Within r2SCAN, BaAu2In in Pnma is found to have a colour parameter L* of 77, an a* of 2, a b* value of 6 and a CIELAB chroma C* of 7.

Na2CaFeCl6 in P1 was studied in r2SCAN+U shifted to the HSE06 gap, where its long-wavelength index of refraction equals 1.69, its electronic dielectric constant equals 2.85, its n(589 nm) equals 1.71, its optical birefringence (λ → ∞) equals 0.009, its birefringence at 589 nm equals 0.011 and its Abbe number equals 40.

Within r2SCAN, rhombohedral HfTi2Zn9 intermetallic in R-3m, no. 166 is found to have a B0 of 118 GPa.

Within r2SCAN, orthorhombic Nb3CrB7 (niobium chromium boride) in Cmcm, no. 63 is found to have an electronic DOS at the Fermi energy of 0.27 per eV per atom.